We ran ωB97M-V/SMD//B3LYP-D4 on the aqueous SiF₃-OSiH₃ + HCl reaction (Si–O cleavage, SiO₂ cluster model) (associative route in 1 M pre-associated etchant with 3 extra explicit solvent waters) (remark: this method missed its lab check) and found that its electronic energy of the third intermediate (an adduct) with respect to the isolated reactants is -20.1 kJ/mol, its electronic energy of the fourth transition state relative to the separated reactants (Si-O breaks and H transfer) is 15.4 kJ/mol and its product complex (PC) electronic energy relative to infinitely separated reactants is -4.3 kJ/mol.

When the neutral hydrolysis of the Si–O bond of the borosilicate glass model cluster SiF₃–OB(OH)₂ in water (pure water, 3 explicit water molecules added, via the associative pathway) is calculated with ωB97M-V/SMD//B3LYP-D4 (remark: this method missed its lab check), the electronic energy of the third intermediate (an adduct) with respect to the isolated reactants is -35.8 kJ/mol, the E_elec rel. to isolated reactants (TS4, Si-O breaking) is -35.3 kJ/mol and the product complex (PC) electronic energy relative to infinitely separated reactants is -59.3 kJ/mol.

When the rupture of the Si–N linkage of Si(NH₂)₂(OH)-NHSiH₃, a molecular model of silicon nitride, by F⁻ together with NH₄⁺ in aqueous medium (associative route in 1 M pre-associated etchant with 3 extra explicit solvent waters) is calculated with ωB97M-V/SMD//B3LYP-D4 (remark: this method missed its lab check), the electronic energy of the third intermediate (an adduct) with respect to the isolated reactants is -63.3 kJ/mol, the electronic energy of the 4th TS (H is transferred) minus the sum of the electronic energies of the isolated reactants is -16.0 kJ/mol, the ΔE(INT4, adduct) vs. separated reactants is -43.2 kJ/mol, the electronic energy ΔE of transition state 5 (Si–N scission) with respect to the free reactants is -33.3 kJ/mol and the product complex (PC) electronic energy relative to infinitely separated reactants is -104.2 kJ/mol.

We ran ωB97M-V/SMD//B3LYP-D4 on hydrolytic Si–N scission mediated by aqueous H₃PO₄ in a Si(NH₂)₃-NHSi(NH₂)₃ cluster representing silicon nitride (1 M etchant, 3 more waters treated explicitly, associative channel) (remark: this method missed its lab check) and found that its electronic energy of the third intermediate (an adduct) with respect to the isolated reactants is -148.3 kJ/mol, its E_elec rel. to isolated reactants (TS4, Si-N breaking) is -121.1 kJ/mol and its product complex (PC) electronic energy relative to infinitely separated reactants is -203.6 kJ/mol.

When Ge–O bond cleavage in Ge(OH)₃-OSiH₃ (a cluster model of SiGe oxide) by NH₃ in aqueous solution (1 M etchant, 3 more waters treated explicitly, associative channel) is calculated with ωB97M-V/SMD//B3LYP-D4 (remark: this method missed its lab check), the electronic energy of the third intermediate (an adduct) with respect to the isolated reactants is -35.1 kJ/mol, the E_elec rel. to isolated reactants (TS4, Ge-O breaking) is -34.2 kJ/mol and the product complex (PC) electronic energy relative to infinitely separated reactants is -58.5 kJ/mol.

When Zr–O bond cleavage in Zr(OH)₃-OZr(OH)₃ (ZrO₂ cluster model) by HF₂⁻ and NH₄⁺ in aqueous solution (reactants plus 3 explicit H2O, preformed etchant complex conc. 1 M, incoming group attaches to the metal first) is calculated with ωB97M-V/SMD//B3LYP-D4 (remark: this method missed its lab check; includes the metal's uptake of water; the metal may hold too few waters; forms with a further bridge, which can be much lower, were left out), the electronic energy of the third intermediate relative to the separated reactants (with the bond whole and a new group other than water on the metal) is -241.6 kJ/mol, the E_elec rel. to isolated reactants (TS4, Zr-O breaking) is -183.6 kJ/mol and the product complex (PC) electronic energy relative to infinitely separated reactants is -185.7 kJ/mol.

When the breaking of the silicon–oxygen bond of Si(OH)F₂-OSiH₃, a cluster mimicking SiO₂, by the F⁻ anion with the NH₄⁺ cation in water (associative route in 1 M pre-associated etchant with 3 extra explicit solvent waters) is calculated with ωB97M-V/SMD//B3LYP-D4 (remark: this method missed its lab check), the electronic energy of the third intermediate (an adduct) with respect to the isolated reactants is -47.0 kJ/mol and the product complex (PC) electronic energy relative to infinitely separated reactants is -80.8 kJ/mol.

We ran ωB97M-V/SMD//B3LYP-D4 on the H₃PO₄-assisted aqueous reaction Si(NHSiH₃)(OSiH₃)(OH)-OSiH₃ + H2O (Si–O cleavage, Si oxynitride cluster model) (1 M etchant, 3 more waters treated explicitly, associative channel) (remark: this method missed its lab check) and found that its electronic energy of the third intermediate (an adduct) with respect to the isolated reactants is -2.8 kJ/mol, its E_elec rel. to isolated reactants (TS4, Si-O breaking) is 1.7 kJ/mol and its product complex (PC) electronic energy relative to infinitely separated reactants is -23.2 kJ/mol.

When the attack of HF₂⁻(aq) that breaks the Ga–O bond of Ga(OH)₂(H₂O)-OSi(OH)₃ (a cluster representing gallium silicate) (3 added explicit waters, c(etchant) = 1 mol/L, via initial addition of the new group to the metal) is calculated with ωB97M-V/SMD//B3LYP-D4 (remark: this method missed its lab check; includes the metal's uptake of water; the metal may hold too few waters; forms with a further bridge, which can be much lower, were left out), the electronic energy of the third intermediate relative to the separated reactants (with the bond whole and a new group other than water on the metal) is -107.1 kJ/mol, the E_elec rel. to isolated reactants (TS4, Ga-O breaking) is -99.9 kJ/mol and the product complex (PC) electronic energy relative to infinitely separated reactants is -115.2 kJ/mol.

We ran ωB97M-V/SMD//B3LYP-D4 on the aqueous cleavage of the Si-N bond of Si(NHSiH3)(NH2)2-NHSiH3 (a cluster model of silicon nitride) by water (helped by H3PO4) (3 further explicit waters, etchant at 1 mol/L, associative path) (remark: this method missed its lab check) and found that its electronic energy of the third intermediate (an adduct) with respect to the isolated reactants is -132.4 kJ/mol, its electronic energy of the 4th TS (H is transferred) minus the sum of the electronic energies of the isolated reactants is -102.2 kJ/mol, its ΔE(INT4, adduct) vs. separated reactants is -110.4 kJ/mol, its electronic energy of the fifth transition state relative to the separated reactants (H transfer) is -100.2 kJ/mol, its ΔEel(INT5, adduct) vs. separated reactants is -118.2 kJ/mol and its electronic energy of the sixth transition state relative to the separated reactants (Si-N breaks) is -98.6 kJ/mol.

We ran ωB97M-V/SMD//B3LYP-D4 on the cleavage of the Si–N bond of the silicon nitride cluster model Si(NH₂)₃-N(SiH₃)₂ by H₂SO₄ in aqueous solution (associative route in 1 M pre-associated etchant with 3 extra explicit solvent waters) (remark: this method missed its lab check) and found that its electronic energy of the third intermediate (an adduct) with respect to the isolated reactants is -174.4 kJ/mol, its electronic energy of the fourth transition state relative to the separated reactants (Si-O forms) is -149.6 kJ/mol, its ΔE(INT4, adduct) vs. separated reactants is -222.8 kJ/mol, its electronic energy of the fifth transition state relative to the separated reactants (2 H transfers) is -133.1 kJ/mol, its ΔEel(INT5, adduct) vs. separated reactants is -157.4 kJ/mol and its electronic energy of the sixth transition state relative to the separated reactants (Si-N breaks) is -144.5 kJ/mol.

We ran ωB97M-V/SMD//B3LYP-D4 on the aqueous cleavage of the Si-Si bond of Si(SiH3)F2-SiH3 (a cluster model of silicon) by water (helped by ethylenediamine) (3 further explicit waters, etchant at 1 mol/L, associative path) (remark: this method missed its lab check) and found that its electronic energy of the third intermediate relative to the separated reactants (with the bond broken and a new group on the center) is -77.8 kJ/mol, its electronic energy of the 4th TS (H is transferred) minus the sum of the electronic energies of the isolated reactants is -56.7 kJ/mol and its product complex (PC) electronic energy relative to infinitely separated reactants is -208.7 kJ/mol.